Calculated properties

Hg2MnTcF12 (mercury manganese technetium fluoride) (space group C2/m, No. 12) by rev-vdW-DF2 (remark: doubtful: the cell isn't fully relaxed) -> calculated band gap 0.00 eV
Au-Cu-Ga compound Au3Cu3Ga (space group P63/m, No. 176), (10-10) surface plane, 12.5 Å slab by DFT (PBEsol) -> calculated band gap 0.00 eV
ordered PtGe0.5Si0.5 (space group Pmc21, No. 26) by HSE06 hybrid DFT -> electronic density of states near the Fermi level (within about 0.4 eV) 0.205 states/eV per atom
Ba-Mg-Ag-Ga compound BaMg2AgGa (space group I4mm, No. 107), (100) surface plane, 9.3 Å slab by vdW-DF2 -> work function Φ 3.45 eV
KInSbH (space group R3m, No. 160), neutral antimony vacancy, 52-atom supercell, referenced to the pure elements by MACE-MPA-0+D3(BJ) (machine-learned potential) -> defect formation enthalpy ΔHf 1.78 eV
Mo-Co-Pt compound MoCoPt14 (space group P4/mmm, No. 123), neutral antisite cobalt on the platinum sublattice (site 2 of 5), 32 atoms/cell by r2SCAN+rVV10 -> electronic density of states near the Fermi level (within about 0.4 eV) 1.014 states/eV per atom, spin polarization near the Fermi level -4.68 %, net spin magnetisation per cell 10.5 Bohr magnetons, largest local magnetic moment (spin contribution) 2.350 Bohr magnetons
barium hexafluorozirconate (BaZrF6) (space group Cmme, No. 67), substitutional bromine on the fluorine site (3-fold site), 1 out of 24 by HSE06 hybrid DFT -> calculated widest DOS gap near the Fermi level EF 6.236 eV, calculated ε(lowest unoccupied) − ε(highest occupied) 6.236 eV
V2SnO6 (vanadium tin oxide) (space group P-31m, No. 162) by DFT-LDA -> electronic density of states near the Fermi level (within about 0.2 eV) 0.561 states/eV per atom, spin polarization near the Fermi level 60.89 %, largest local magnetic moment (spin contribution) 0.695 Bohr magnetons
V-Fe-Pt compound V2FePt6 (space group P-62m, No. 189), (10-10) surface plane, 19.1 Å slab by SevenNet-0 (machine-learned potential) (remark: not the ground state) -> surface energy σ 1.52 J/m^2
ordered Cd0.8Hg0.2Se0.2Te0.8 (010) surface (space group Cm, No. 8), 4.5 Å slab by HISS -> calculated direct band gap 2.798 eV
MnFe3PtNi3 (space group Cm) by DFT (PBEsol) (remark: not the ground state) -> net spin moment 1.48 μ_B/atom
silver tricyanomethanide (AgC4N3) (space group Ima2, No. 46), substitutional platinum on the silver site, 1 out of 6 by OFR2 -> net spin magnetisation per cell 1 Bohr magnetons, largest local magnetic moment (spin contribution) 0.497 Bohr magnetons
calcium peroxide (CaO2), (001)-oriented film, roughly 14 Å in thickness, outermost Ca sites occupied by Sr by HSE06 hybrid DFT -> calculated direct band gap 3.364 eV
Nb-Cu-Al compound Nb2Cu3Al (space group P63/mmc, No. 194), (10-10) surface plane, 4.3 Å slab by r2SCAN meta-GGA (remark: doubtful) -> electronic density of states near the Fermi level (within about 0.2 eV) 0.645 states/eV per atom
PbSnTe2 (space group Amm2), sheet, 2 layers by rev-vdW-DF2 (remark: doubtful) -> EA 3.54 eV
Zn2Si3O8 (space group C2/m, No. 12), neutral oxygen vacancy (next to 1 Si), 39-atom supercell, referenced to the pure elements by r2SCAN+rVV10 -> defect formation enthalpy ΔHf 4.47 eV
V-Mo compound VMo2 (space group C2/m, No. 12), (001) surface plane, 17.4 Å slab by DFT (PBEsol) -> surface energy σ 3.08 J/m^2
In-Au-Bi compound InAu2Bi (space group Pmmn, No. 59), substitutional cadmium on the indium site, 1 out of 8 by r2SCAN meta-GGA -> electronic density of states near the Fermi level (within about 0.4 eV) 0.365 states/eV per atom
barium yttrium oxide (BaY2O4) (space group Fd-3m, No. 227) by DFT (PBEsol) -> bulk modulus B0 113 GPa
RbLiCdS2 (rubidium lithium cadmium sulfide) (space group I-4m2, No. 119) by WC -> calculated widest DOS gap near the Fermi level EF 1.869 eV, calculated ε(lowest unoccupied) − ε(highest occupied) 1.869 eV
InAl2P3 (indium aluminum phosphide) (space group R3, No. 146), substitutional germanium on the aluminum site (site 1 of 2), 1 out of 16 by MS-B86bl -> net spin magnetisation per cell 0.995 Bohr magnetons, largest local magnetic moment (spin contribution) 0.144 Bohr magnetons
germanium(IV) sulfide (GeS2) (space group P42/nmc, No. 137), substitutional platinum on the germanium site, 1 out of 8 by rev-vdW-DF2 -> reflectance at 589 nm 27.33 %, refractive index n (λ = 589 nm) 2.878, imaginary part of the refractive index at 589 nm 0.896, refractive index n (λ = 193 nm) 1.922
La2Zn6Ge3 (lanthanum zinc germanide) (space group P-62m, No. 189), substitutional gallium on the zinc site (7-fold site), 1 out of 18 by HSE06 hybrid DFT -> electronic density of states near the Fermi level (within about 0.4 eV) 0.176 states/eV per atom
AlB2-type ScZn2 (11-20) surface, 6.4 Å slab by DFT-LDA (remark: doubtful: it includes the strain energy of another functional's geometry) -> surface energy σ 1.78 J/m^2